Computed values

Crystal; Space group; Functional; Result
Al₂Nb; Pmmn; optPBE-vdW; electronic DOS in a window of about ±0.2 eV centered on the Fermi energy 0.578 states/eV per atom
Cd4BeTe5; R3m; r2SCANh+SOC; computed bandgap energy 1.62 eV